Computed values

At the r2SCAN+D3(BJ) level, the point defect V_Au (q = 0) in AuYSi in P63mc (supercell of 24 atoms) shows a density of states within about 0.4 eV of the Fermi energy of 0.353 states/eV per atom. According to DFT (r2SCAN), the point defect O_N in Mo3TiZr2N6 in P312 (on 1 of 18 sublattice sites) (remark: doubtful: the cells may differ in a second way, such as a distortion that only some of them made, so their differences needn't come from the stated change) has a density of states within about 0.4 eV of the Fermi energy of 0.315 states/eV per atom. At the DFT (PBEsol) level, the point defect V_La (q = 0) (next to 1 Ni and 6 Pt) in NiPt3La4 in Pmm2 (supercell of 32 atoms) shows a density of states within about 0.4 eV of the Fermi energy of 0.691 states/eV per atom. At the DFT (r2SCAN) level, Al4AgTi3 in P2/m shows a density of states within about 0.4 eV of the Fermi energy of 0.670 states/eV per atom. At the OFR2 level, a neutral Ir vacancy in Ir2RhAl3 in P4/mmm (24-atom cell) shows a density of states within about 0.4 eV of the Fermi energy of 0.273 states/eV per atom. At the DFT (PBEsol) level, Al5Ga2Ca2 in P4/mmm shows a density of states within about 0.4 eV of the Fermi energy of 0.333 states/eV per atom. At the TM level, the point defect Y_In (6-fold site) in In3Ni2 in P-3m1 (Y doping level: 11.1%) shows a density of states within about 0.4 eV of the Fermi energy of 0.377 states/eV per atom. At the r2SCAN+SOC level, a neutral Y vacancy in LaYRu2Zn in Imm2 (30-atom cell) shows a density of states within about 0.4 eV of the Fermi energy of 0.621 states/eV per atom. According to DFT (r2SCAN), Na substituting for Ca (next to 4 Ca and 12 Pt) in Ca3Pt8In in Cm (1 in 9) has a density of states within about 0.4 eV of the Fermi energy of 0.410 states/eV per atom. According to DFT (r2SCAN), CoNi6Cu in P4/mmm has a density of states within about 0.4 eV of the Fermi energy of 0.996 states/eV per atom, a spin polarisation of the electronic states near the Fermi level of -70.57 % and a highest spin moment of any atom of 2.077 Bohr magnetons. According to DFT (r2SCAN), the point defect V_Ag (q = 0) (site 2 of 3) in In2Ag3AuNi6 in P3m1 (supercell of 36 atoms) has a density of states within about 0.4 eV of the Fermi energy of 1.084 states/eV per atom. At the HSE06+D3(BJ) level, the point defect Te_Ta (q = 0) in TaZrSeTe3 in P3m1 (supercell of 24 atoms) shows a density of states within about 0.4 eV of the Fermi energy of 0.325 states/eV per atom.